Relaxed structures from a DFT study of the reaction SiCl4* → SiCl3* + Cl* on Si-terminated tetragonal MoSi2(112) precovered with 5.6 I per nm²

They can include metastable forms and reference structures, such as a clean host or a free molecule. Learned potentials proposed many of the starting structures, and made any amorphous part.

A slab (I7Mo24Si60), relaxed in rev-vdW-DF2 with the first 48 atoms held:
91
Lattice="12.8556 0 0 -3.222 9.6417 0 0 0 30" pbc="T T F"
Si 3.178 3.18 6
Si 9.606 3.18 6
Si -0.039 6.394 6
Si 6.389 6.394 6
Si 3.172 9.608 6
Si 9.6 9.608 6
Si 5.609 2.397 6.673
Si 12.036 2.397 6.673
Si 2.392 5.611 6.673
Si 8.82 5.611 6.673
Si -0.825 8.825 6.673
Si 5.603 8.825 6.673
Mo 1.581 1.583 7.321
Mo 8.009 1.583 7.321
Mo 4.793 4.797 7.321
Mo 11.22 4.797 7.321
Mo 1.576 8.011 7.321
Mo 8.004 8.011 7.321
Si 3.982 0.769 7.968
Si 10.41 0.769 7.968
Si 0.765 3.983 7.968
Si 7.193 3.983 7.968
Si 3.977 7.197 7.968
Si 10.404 7.197 7.968
Si 3.196 3.199 8.641
Si 9.624 3.199 8.641
Si -0.02 6.413 8.641
Si 6.407 6.413 8.641
Si 3.191 9.627 8.641
Si 9.619 9.627 8.641
Mo 5.597 2.385 9.289
Mo 12.024 2.385 9.289
Mo 2.38 5.599 9.289
Mo 8.808 5.599 9.289
Mo -0.836 8.813 9.289
Mo 5.591 8.813 9.289
Si 1.57 1.571 9.937
Si 7.997 1.571 9.937
Si 4.781 4.785 9.937
Si 11.209 4.785 9.937
Si 1.564 7.999 9.937
Si 7.992 7.999 9.937
Si 4 0.787 10.609
Si 10.428 0.787 10.609
Si 0.784 4.001 10.609
Si 7.212 4.001 10.609
Si 3.995 7.215 10.609
Si 10.423 7.215 10.609
Mo 9.616 3.188 11.246
Mo 9.617 9.62 11.237
Mo 3.179 3.177 11.255
Mo -0.016 6.392 11.253
Mo 6.421 6.408 11.268
Mo 3.173 9.635 11.256
Si 5.594 2.422 11.884
Si 11.988 2.438 11.854
Si 2.398 5.605 11.859
Si 8.835 5.613 11.874
Si -0.857 8.827 11.891
Si 5.616 8.814 11.861
Si 1.694 1.513 12.648
Si 8.073 1.562 12.618
Si 8.05 8.024 12.628
Si 1.583 7.997 12.708
Si 4.837 4.805 12.807
Si 11.192 4.768 12.755
Mo 4.009 7.236 13.099
Mo 10.427 0.764 13.15
Mo 0.816 4.03 13.24
Mo 7.257 4.027 13.15
Mo -2.407 7.204 13.158
Mo 4.045 0.784 13.258
Si 3.183 3.255 13.79
Si 0.007 6.323 13.795
Si 9.625 3.071 13.882
Si 6.446 6.405 13.874
Si 3.2 9.481 13.852
Si -0.243 1.721 14.048
Si 6.167 2.152 14.307
Si 9.101 5.423 14.482
Si 2.701 5.604 14.466
Si -0.501 8.526 14.479
Si 5.682 8.784 14.468
Si 9.319 9.065 14.486
I 3.949 1.872 16.02
I 0.029 3.397 15.985
I 8.813 9.04 16.943
I 4.982 9.239 16.879
I 9.072 5.038 16.973
I 2.977 5.617 16.953
I -0.257 8.08 16.951
